- Cd3Cr9AsS15 (space group Pm, no. 6): DFT-r2SCAN density 4.20 g/cm³, energy above competing phases 40 meV/atom, cohesive energy 3.86 eV/atom
- RbCdAs (space group P4/nmm, no. 129): r2SCAN+rVV10 density 5.25 g/cm³, energy above competing phases -96 meV/atom, cohesive energy 2.28 eV/atom
- Li3BP2O8 (space group C2/c, no. 15): DFT-r2SCAN shear modulus 33 GPa, Young's modulus 85 GPa
- V4CuGa3 (space group P-4m2, no. 115): DFT-r2SCAN bulk modulus 128 GPa
- NbWCo2 (space group P4/nmm, no. 129): DFT-r2SCAN volume 14 Å³/atom
- CoZn2Sn (space group P42/mnm, no. 136), (1 0 0) slab, non-spin-polarized: DFT-PBEsol surface energy 1.2 J/m2
- IrTaNbO7 (space group R3m, no. 160): r2SCAN+rVV10 (remark: the magnetic order is undecided) largest atomic moment 0.42 μB, magnetisation 0.08 T, size of the spin polarisation at Fermi level 100 %, lead of parallel spins over the best other order 2 meV per magnetic atom
- Co8Ni3Pt5 (space group P4/mmm, no. 123), (1 1 2) slab: DFT-r2SCAN work function 4.7 eV
- MgSn(BO3)2 (space group R-3, no. 148): DFT-r2SCAN density 4.52 g/cm³, energy above competing phases -22 meV/atom, cohesive energy 5.96 eV/atom
- YCrMoN4 (space group P2/m, no. 10): DFT-r2SCAN formation energy -0.8 eV/atom
- Ni2InSb3 (space group P-6m2, no. 187): r2SCAN+rVV10 volume 21 Å³/atom
- SrFe5OsO11 (space group P63mc): r2SCAN+U magnetic moment 0.7 μB/atom
- Al3NTe3 (space group C2221): r2SCAN+rVV10 volume 26 Å³/atom
- CrVF7 (space group P-1, no. 2): r2SCAN+U+rVV10 computed least direct gap 1.66 eV
- W3CrFe6Ge2 (space group P3m1, no. 156): DFT-r2SCAN computed band gap 0.0 eV
- Mg2HfAs (space group P3, no. 143): r2SCAN+rVV10 formation energy -0.5 eV/atom
- CsVF3 (space group P63/mmc): DFT-r2SCAN formation energy -3.1 eV/atom
- Mg6As (space group P4/mmm): DFT-r2SCAN formation energy -0.1 eV/atom
- Tb6OsO12 (space group R-3): DFT-r2SCAN volume 14 Å³/atom
- AlTi2N3 (space group P63mc, no. 186): DFT-r2SCAN formation energy -1.7 eV/atom
- Ni6FeO7 (space group C2, no. 5): r2SCAN+U volume 9 Å³/atom
- chromium gallium carbide (Cr2GaC) (space group P63/mmc, no. 194): DFT-r2SCAN formation energy -0.1 eV/atom
- Zn2NiO3 (space group P-3m1, no. 164): DFT-HSE06 (remark: the magnetic order is undecided) magnetic moment 0.0 μB/atom
- NaLiGa2Te4 (space group I-4, no. 82): r2SCANh computed band gap 2.6 eV
- Sr3Al3TaSi2O14 (space group P321, no. 150): an optimally tuned hybrid (PBE-based) tuned share of exact exchange at short range 34.3 %, spread of the Wannier function that it's tuned on 1.04 Å²
- Cd2TeSe (space group Pna21, no. 33): G0W0 from r2SCAN (with r2SCAN's spin-orbit coupling added) computed least direct gap by G0W0 with spin-orbit coupling 1.58 eV, computed excess of the least direct gap over the band gap by G0W0 with spin-orbit coupling 0.00 eV
- CaY2HfSe6 (space group C2/m, no. 12): DFT-r2SCAN density 5.02 g/cm³, energy above competing phases 27 meV/atom, cohesive energy 5.19 eV/atom
- Mn3N (space group P6322, no. 182): DFT-r2SCAN density 6.29 g/cm³, energy above competing phases 45 meV/atom, cohesive energy 3.95 eV/atom, states at Fermi level 0.46 per eV per atom
- TiMnSb (space group P4/nmm, no. 129): DFT-r2SCAN volume 18 Å³/atom
- Cs9MgAs8Cl7 (space group P-42m), (101) surface: r2SCAN+rVV10 (remark: perhaps lowered by a distortion) surface energy 0.2 J/m2
- AcS2 (space group Pnma, no. 62): DFT-r2SCAN formation energy -2.2 eV/atom
- Tb2Tc2O7 (space group Fd-3m, no. 227): DFT-r2SCAN (remark: 4f moments left out) largest atomic moment 1.70 μB, magnetisation 0.00 T, lead of parallel spins over the best other order -51 meV per magnetic atom